Simulation summary

ZrCu₂Na₂Se₄ (C2/m, no. 12) by DFT-r2SCAN -> electronic density of states at the Fermi level N(E_F) 0.052 per eV per atom
BaMg5Pt2 (Immm) by DFT-r2SCAN -> N(E_F) with SOC 0.54 per eV per atom
Nowotny phase Nb₅Si₃N by DFT-r2SCAN -> volume-specific absorption cross-section σ_abs/V of a small sphere in H₂O (400–700 nm) 14 μm²/μm³, volume-specific absorption cross-section σ_abs/V of a small sphere in H₂O (700–1350 nm) 4.4 μm²/μm³
RhAg₂F₅ (Cmcm, no. 63) by r²SCAN shifted to the HSE06 gap -> calculated absorption onset energy minus bandgap 0.26 eV, lowest photon energy with direct absorption coefficient α_dir ≥ 10 μm⁻¹ 3.07 eV, optical absorption coefficient for vertical transitions at a wavelength of 589 nm 0.00 per μm, η_max of an ideal 0.5 μm thick solar cell (direct transitions only) 7.1 %